Calculated properties

Formula & Method & Eckart tunneling correction factor for the highest transition state at 100 °C & Eckart tunneling correction factor for the highest transition state at 200 °C & Eckart tunneling correction factor for the highest transition state at 300 °C & Eckart tunneling correction factor for the highest transition state at 400 °C \\
\hline
gas-phase oxidative addition Ru(C2H5)Cp(CO) + HF → RuH(C2H5)CpF(CO) & ωB97M-V//ωB97X-D3(BJ) & 2.1 & 1.6 & 1.4 & 1.3 \\